{"compound": "YAlC", "space_group": "Cmcm", "method": "DFT-r2SCAN", "width of the spectral range with hyperbolic behavior [eV]": 0.00, "metric chroma (C*)": 6, "L*": 73, "a* (CIE 1976 L*a*b*)": -5, "b*": 3, "minimum plasma energy over polarizations [eV]": 2.31}
{"compound": "Li7Ge2", "space_group": "Cmmm", "method": "DFT-r2SCAN", "width of the spectral range with hyperbolic behavior [eV]": 0.44, "metric chroma (C*)": 6, "L*": 77, "a* (CIE 1976 L*a*b*)": -4, "b*": 4, "minimum plasma energy over polarizations [eV]": 1.21}
{"compound": "Pd2Sn", "space_group": "Pnma", "method": "DFT-r2SCAN", "width of the spectral range with hyperbolic behavior [eV]": 0.00, "metric chroma (C*)": 7, "L*": 77, "a* (CIE 1976 L*a*b*)": 4, "b*": 6, "minimum plasma energy over polarizations [eV]": 4.48}
{"compound": "Tl₅O₂", "space_group": "R3m, no. 160", "method": "DFT-r2SCAN", "width of the spectral range with hyperbolic behavior [eV]": 0.00, "metric chroma (C*)": 7, "L*": 64, "a* (CIE 1976 L*a*b*)": 3, "b*": -6, "minimum plasma energy over polarizations [eV]": 2.11}
{"compound": "Ca3Tl5Sb", "space_group": "P63/mcm", "method": "DFT-r2SCAN", "width of the spectral range with hyperbolic behavior [eV]": 0.00, "metric chroma (C*)": 1, "L*": 88, "a* (CIE 1976 L*a*b*)": -1, "b*": 0.00, "minimum plasma energy over polarizations [eV]": 2.29}
{"compound": "Sn₃AuSb₆", "space_group": "R3̄m, no. 166", "method": "DFT-r2SCAN", "width of the spectral range with hyperbolic behavior [eV]": 0.00, "metric chroma (C*)": 0.00, "L*": 95, "a* (CIE 1976 L*a*b*)": 0.00, "b*": 0.00, "minimum plasma energy over polarizations [eV]": 6.33}
{"compound": "Cu₄BaAs₂", "space_group": "R3̄m, no. 166", "method": "DFT-r2SCAN", "width of the spectral range with hyperbolic behavior [eV]": 0.00, "metric chroma (C*)": 5, "L*": 74, "a* (CIE 1976 L*a*b*)": 1, "b*": 5, "minimum plasma energy over polarizations [eV]": 2.64}
{"compound": "corundum-type Ti2O3", "space_group": "R-3c", "method": "r2SCAN+rVV10", "width of the spectral range with hyperbolic behavior [eV]": 0.49, "metric chroma (C*)": 21, "L*": 82, "a* (CIE 1976 L*a*b*)": -12, "b*": 17, "solar absorption efficiency of a flat surface [%]": 47}
{"compound": "Ir₂Rh₃Sc", "space_group": "R3̄m, no. 166", "method": "DFT-r2SCAN", "width of the spectral range with hyperbolic behavior [eV]": 0.00, "metric chroma (C*)": 8, "L*": 88, "a* (CIE 1976 L*a*b*)": -1, "b*": 8, "minimum plasma energy over polarizations [eV]": 5.12}
{"compound": "costibite cobalt antimony sulfide", "method": "DFT-r2SCAN", "width of the spectral range with hyperbolic behavior [eV]": 0.00, "metric chroma (C*)": 2, "L*": 75, "a* (CIE 1976 L*a*b*)": 0.00, "b*": 2, "solar absorption efficiency of a flat surface [%]": 53}
{"compound": "NaGeTe", "space_group": "P4/nmm, no. 129", "method": "DFT-r2SCAN", "width of the spectral range with hyperbolic behavior [eV]": 0.22, "metric chroma (C*)": 5, "L*": 76, "a* (CIE 1976 L*a*b*)": 1, "b*": -5, "minimum plasma energy over polarizations [eV]": 0.91}
{"compound": "AuAgMg₂", "space_group": "Fm3̄m, no. 225", "method": "DFT-r2SCAN", "width of the spectral range with hyperbolic behavior [eV]": 0.00, "metric chroma (C*)": 5, "L*": 92, "a* (CIE 1976 L*a*b*)": -4, "b*": -3, "minimum plasma energy over polarizations [eV]": 8.35}
{"compound": "1T-NiTe2", "space_group": "P-3m1", "method": "r2SCAN+rVV10", "width of the spectral range with hyperbolic behavior [eV]": 0.00, "metric chroma (C*)": 11, "L*": 87, "a* (CIE 1976 L*a*b*)": -3, "b*": 10, "minimum plasma energy over polarizations [eV]": 4.90}
{"compound": "CaGaSi", "space_group": "P-6m2", "method": "DFT-r2SCAN", "width of the spectral range with hyperbolic behavior [eV]": 0.13, "metric chroma (C*)": 17, "L*": 66, "a* (CIE 1976 L*a*b*)": -5, "b*": -16, "minimum plasma energy over polarizations [eV]": 3.55}
{"compound": "Au₃Lu", "space_group": "Pmmn, no. 59", "method": "r2SCAN+rVV10", "width of the spectral range with hyperbolic behavior [eV]": 0.00, "metric chroma (C*)": 11, "L*": 82, "a* (CIE 1976 L*a*b*)": -1, "b*": 11, "minimum plasma energy over polarizations [eV]": 4.75}
{"compound": "Zr₂S", "space_group": "Pnnm, no. 58", "method": "r2SCAN+rVV10", "width of the spectral range with hyperbolic behavior [eV]": 0.00, "metric chroma (C*)": 3, "L*": 78, "a* (CIE 1976 L*a*b*)": 0.00, "b*": 3, "minimum plasma energy over polarizations [eV]": 1.62}
{"compound": "Al₂Mg₂Ba", "space_group": "I4/mmm, no. 139", "method": "DFT-r2SCAN", "width of the spectral range with hyperbolic behavior [eV]": 0.00, "metric chroma (C*)": 6, "L*": 78, "a* (CIE 1976 L*a*b*)": 5, "b*": 3, "minimum plasma energy over polarizations [eV]": 4.11}
{"compound": "Nb₂Se", "space_group": "C2/m, no. 12", "method": "DFT-r2SCAN", "width of the spectral range with hyperbolic behavior [eV]": 0.00, "metric chroma (C*)": 3, "L*": 77, "a* (CIE 1976 L*a*b*)": 0.00, "b*": 3, "minimum plasma energy over polarizations [eV]": 2.14}
{"compound": "AlIn₃Ca₂", "space_group": "P3m1, no. 156", "method": "DFT-r2SCAN", "width of the spectral range with hyperbolic behavior [eV]": 0.00, "metric chroma (C*)": 3, "L*": 86, "a* (CIE 1976 L*a*b*)": 0.00, "b*": 3, "minimum plasma energy over polarizations [eV]": 1.56}
{"compound": "YMgIn", "space_group": "P-62m", "method": "DFT-r2SCAN", "width of the spectral range with hyperbolic behavior [eV]": 0.00, "metric chroma (C*)": 6, "L*": 82, "a* (CIE 1976 L*a*b*)": -4, "b*": 5, "minimum plasma energy over polarizations [eV]": 1.31}
{"compound": "Na3SrNiGe", "space_group": "P4/nmm", "method": "DFT-r2SCAN", "width of the spectral range with hyperbolic behavior [eV]": 0.00, "metric chroma (C*)": 14, "L*": 85, "a* (CIE 1976 L*a*b*)": 1, "b*": 14, "minimum plasma energy over polarizations [eV]": 2.75}
{"compound": "BaSb₃", "space_group": "Pm3̄m, no. 221", "method": "r2SCAN+rVV10", "width of the spectral range with hyperbolic behavior [eV]": 0.00, "metric chroma (C*)": 9, "L*": 89, "a* (CIE 1976 L*a*b*)": 1, "b*": 9, "minimum plasma energy over polarizations [eV]": 6.57}
{"compound": "Ta4WTe2", "space_group": "I4/mmm", "method": "r2SCAN+rVV10", "width of the spectral range with hyperbolic behavior [eV]": 0.04, "metric chroma (C*)": 4, "L*": 78, "a* (CIE 1976 L*a*b*)": 0.00, "b*": 4, "minimum plasma energy over polarizations [eV]": 1.39}
{"compound": "Pd₂BaP₄", "space_group": "I4/mmm, no. 139", "method": "DFT-r2SCAN", "width of the spectral range with hyperbolic behavior [eV]": 0.00, "metric chroma (C*)": 11, "L*": 67, "a* (CIE 1976 L*a*b*)": -2, "b*": 11, "minimum plasma energy over polarizations [eV]": 2.54}